Calculated properties

crystal & symmetry & system & theory & remark & E_surf [J m⁻²] \\
\hline
Ti2MnFe & Fm-3m & (110) surface, 4.1 Å film & BEEF-vdW & doubtful: it includes the strain energy of another functional's geometry & 2.38 \\
CrAlF6 & R-3 & (11-20) surface, 7.4 Å film & LDA & doubtful: it includes the strain energy of another functional's geometry & 1.15 \\
Fe2CoB2(101) surface & P4/mbm, tetragonal & 6.3 Å slab & GGA-PBEsol & - & 3.23 \\
Mg2C & Fm-3m & (110) surface, 15.3 Å film & PET-OMAD-S (machine-learned potential) & - & 1.39 \\
antifluorite Li2S & Fm-3m & (110) surface, 10.1 Å film & SevenNet-0 (machine-learned potential) & - & 0.45 \\
B4PAs2Sb & R3m & (11-20) surface, 3.4 Å film & PET-MAD-S 1.6 (machine-learned potential) & - & 1.07 \\
ThNiSi(110) surface & I4_1md, tetragonal & 4.3 Å slab & HSE & doubtful: it includes the strain energy of another functional's geometry & 1.57 \\
Sc2SbS(001) surface & Pnma, orthorhombic & 13.1 Å slab & PET-MAD-S 1.6 (machine-learned potential) & - & 1.44 \\
L12 zirconium trialuminide(111) surface & - & 11.8 Å slab & HSE & doubtful: it includes the strain energy of another functional's geometry & 1.04 \\
BeCN2(100) surface & I-4m2, tetragonal & 14.8 Å slab & r²SCAN & - & 0.50 \\
TaPt2Ni(100) surface & Pmmn, orthorhombic & 11.0 Å slab & SG4 & doubtful: it includes the strain energy of another functional's geometry & 2.40 \\
Sc6PtSe5 & C2/m & (010) surface, 11.5 Å film & PET-MAD-S 1.6 (machine-learned potential) & - & 0.78 \\
Mg2AgAlSe4(100) surface & I-42m, tetragonal & 5.9 Å slab & HSE & - & 0.67 \\
YCuBC(100) surface & P4/nmm, tetragonal & 5.3 Å slab & SevenNet-0 (machine-learned potential) & - & 1.55 \\
FeIrCo4 & Pmmm & (110) surface, 8.2 Å film & r²SCAN & not the ground state; doubtful: it includes the strain energy of another functional's geometry & 2.14 \\
VPd(110) surface & Pnma, orthorhombic & 9.8 Å slab & r²SCAN & doubtful: the cells may be in different spin or electronic states, so their differences needn't come from the stated change & 1.61 \\
RbCaCl3 & R3c & (11-20) surface, 15.1 Å film & HSE & - & 0.24 \\
IrB (iridium monoboride) & P4/nmm, tetragonal & (100) face, 17.1 Å slab & HISS & doubtful: it includes the strain energy of another functional's geometry & 2.69 \\
W3RuIr2(110) surface & P4/mmm, tetragonal & 7.8 Å slab & HSE & doubtful: it includes the strain energy of another functional's geometry & 3.76 \\
HfTiAsP & P-3m1 & (11-20) surface, 7.2 Å film & PET-MAD-S 1.6 (machine-learned potential) & - & 1.76 \\
Mn4GeS8(001) surface & F-43m, cubic & 13.9 Å slab & r²SCAN & - & 0.19 \\
Sc2CuGa2(010) surface & C2/m, monoclinic & 8.2 Å slab & HISS & doubtful: it includes the strain energy of another functional's geometry & 1.71 \\
ScHfRuCo(110) surface & F-43m, cubic & 8.9 Å slab & HSE & doubtful: it includes the strain energy of another functional's geometry & 2.37 \\
CoNi2Al4(0001) surface & R-3m, rhombohedral & 19.4 Å slab & SCAN+rVV10 & doubtful: it includes the strain energy of another functional's geometry & 1.95 \\